DFT results

Task: estimate the HSE06-D3(BJ)//r²SCAN+rVV10 result for the ligand transfer F* + HI → I* + HF, which hands I to the added Zr atom (originally bonded to 6 F) on β-phase ZrF4(100) with a single added ZrF4 unit (A = 1.54 nm² per surface cell) (remark: r2SCAN+rVV10 missed its lab check on barriers).
Answer: activation barrier (from the adsorbed state) 0.41 eV, transition-state energy (relative to the separated reactants) 0.02 eV, reverse barrier (from the adsorbed products) 0.25 eV and overall barrier (largest rise from any state to a later one, desorption included) 0.66 eV

Task: estimate the HSE06-D3(BJ)//r²SCAN+rVV10 result for the etch step (*O)2SiF2 + HF(g) + H2O(g) → (*O)SiF3 + *OH + H2O(g) (HF breaking the Si-O back bond, with H2O as the proton's relay; once the site has reacted with 1 HF) on amorphous SiO2 surface bearing 1.4 free OH groups per square nanometer (reacting Si: initial d(Si-F) = 1.58, 1.58 Å, d(Si-O) = 1.59, 1.61 Å, 1.61 Å bond broken, 1.45 nm² supercell) (remark: r2SCAN+rVV10 missed its lab check on barriers; one patch of a glass that a learned potential made; one site of one small amorphous model; the surface is metastable, as it has a lower form).
Answer: activation barrier (from the adsorbed state) 1.17 eV, transition-state energy (relative to the separated reactants) -0.04 eV and reverse barrier (from the adsorbed products) 1.32 eV